CdZn2BiSb [P-3m1] / PBEsol / density of states within about 0.2 eV of the Fermi level 0.338 states/eV per atom
InBi [P-6m2], -1% uniaxial strain along [0001] / r2SCAN+D3(BJ) (remark: doubtful: the k-mesh, or the interpolation on it, may be too coarse) / density of states within about 0.2 eV of the Fermi level 0.512 states/eV per atom / energy relative to the unstrained cell -1.021 meV/atom / uniaxial stress, positive in tension -0.533 GPa
VIr7 [P-6m2] / HSE06 / density of states within about 0.2 eV of the Fermi level 0.524 states/eV per atom
Ni3FePt4 [P4/mmm] / LAK / density of states within about 0.2 eV of the Fermi level 0.831 states/eV per atom / spin polarisation near the Fermi level -66.38 % / largest spin moment on one atom 3.349 μB
NbW2Mo4 [C2/m], at 8 gigapascals / PBEsol / density of states within about 0.2 eV of the Fermi level 0.487 states/eV per atom
NbRu8 [I4/mmm] / BEEF-vdW / density of states within about 0.2 eV of the Fermi level 1.127 states/eV per atom
CrB3 [R-3m], constrained to the MoB3 lattice / r2SCAN (remark: doubtful: the average over energy may be far from the value at the Fermi level itself, and can even change the other way) / density of states within about 0.2 eV of the Fermi level 0.435 states/eV per atom
Y4TiP5 [I4/m] / LDA / density of states within about 0.2 eV of the Fermi level 0.306 states/eV per atom
TaRh4Al5 [P4/mmm] / mTASK / density of states within about 0.2 eV of the Fermi level 0.250 states/eV per atom
HfZrMn4 [F-43m], spins up-up-down-down / PBEsol / density of states within about 0.2 eV of the Fermi level 1.712 states/eV per atom / energy relative to the parallel start 23.06 meV per Mn atom
hexagonal tantalum diboride, +3.6% uniaxial deformation along [11-20] / WC / density of states within about 0.2 eV of the Fermi level 0.330 states/eV per atom / mean Fermi velocity 8.636 10⁵ m/s / energy relative to the unstrained cell 16.81 meV/atom / uniaxial stress, positive in tension 16.42 GPa
B31 nickel monosilicide, under +6.75% shear between [001] and [010] / r2SCAN / density of states within about 0.2 eV of the Fermi level 0.289 states/eV per atom / energy relative to the unstrained cell 19.92 meV/atom / shear stress 7.630 GPa
Zr4CuIn3 [P4/mmm], constrained to the Zr4AuIn3 lattice / rVV10 / density of states within about 0.2 eV of the Fermi level 0.674 states/eV per atom
AgCuAu2Sn2 [Immm], +2% uniaxial strain along [100] / WC / density of states within about 0.2 eV of the Fermi level 0.339 states/eV per atom
tetraindium triselenide [R-3m], constrained to the Bi4Se3 lattice / PBEsol / density of states within about 0.2 eV of the Fermi level 0.394 states/eV per atom
BiTe [F-43m] / OFR2 (remark: doubtful) / density of states within about 0.2 eV of the Fermi level 0.838 states/eV per atom / mean Fermi velocity 6.134 10⁵ m/s
HfNbF6 [Fm-3m], (111) plane strained biaxially by +1% / LAK / density of states within about 0.2 eV of the Fermi level 1.384 states/eV per atom
CuZn2Ge [P63/mmc], on the lattice of IrZn2Ge / vdW-DF-C09 / density of states within about 0.2 eV of the Fermi level 0.308 states/eV per atom
La3RuSn [Pm-3m], at 1 gigapascals / PBEsol / density of states within about 0.2 eV of the Fermi level 0.574 states/eV per atom
RuFeCu4 [Pmmm] / r2SCAN / density of states within about 0.2 eV of the Fermi level 0.732 states/eV per atom / spin polarisation near the Fermi level -33.54 % / largest spin moment on one atom 3.005 μB
alpha-MoB2 [P6/mmm], -0.5% uniaxial strain along [1-100] / r2SCAN / density of states within about 0.2 eV of the Fermi level 0.475 states/eV per atom / mean Fermi velocity 6.710 10⁵ m/s / energy relative to the unstrained cell 0.345 meV/atom / uniaxial stress, positive in tension -2.499 GPa
YbCo2Ga2 [I4/mmm], (001) plane strained biaxially by -3% / LDA / density of states within about 0.2 eV of the Fermi level 0.747 states/eV per atom / energy relative to the unstrained cell 3.573 meV/atom / mean in-plane stress, positive in tension -1.473 GPa
Mn2FeIr2CoAl2 [P-4m2] / AM05 / density of states within about 0.2 eV of the Fermi level 0.733 states/eV per atom / spin polarisation near the Fermi level 94.90 % / largest spin moment on one atom 2.822 μB
La3Cu2Ge4 [C2/m], +2.4% uniaxial deformation along [100] / r2SCAN / density of states within about 0.2 eV of the Fermi level 0.430 states/eV per atom / energy relative to the unstrained cell 4.500 meV/atom / uniaxial stress, positive in tension 2.765 GPa